HISS run on monoclinic HfO₂, phosphorus-on-oxygen substitution (PO), 3-fold Hf-coordinated O site, mean distance 2.08 Å, total magnetic moment 1 μB for q = +2 and 0 μB for q = +1, metastable configuration for q = +1 (remark: it has rearranged away from the named sites; one charge is never the lowest (negative U); such values missed their lab check) finished: lattice relaxation energy in charge state +2, starting from the relaxed structure of charge state +1 = 1.04 eV, S_HR in charge state +2, from the geometry of charge state +1 = 26, ħΩ (charge +2, +2/+1 configuration coordinate) = 34 meV, lattice relaxation energy in charge state +1, starting from the relaxed structure of charge state +2 = 1.05 eV, S_HR in charge state +1, from the geometry of charge state +2 = 26, ħΩ (charge +1, +2/+1 configuration coordinate) = 34 meV
HISS run on β-Si₃N₄, silicon on the nitrogen site (SiN), 3-fold Si-coordinated N site, mean distance 1.73 Å, total magnetic moment 1 μB for q = 0 and 0 μB for q = -1, metastable configuration for q = -1 (remark: one charge is never the lowest (negative U); such values missed their lab check) finished: lattice relaxation energy in charge state 0, starting from the relaxed structure of charge state -1 = 0.74 eV, S_HR in charge state 0, from the geometry of charge state -1 = 8.9, ħΩ (charge 0, 0/-1 configuration coordinate) = 73 meV, lattice relaxation energy in charge state -1, starting from the relaxed structure of charge state 0 = 0.75 eV, S_HR in charge state -1, from the geometry of charge state 0 = 9.0, ħΩ (charge -1, 0/-1 configuration coordinate) = 74 meV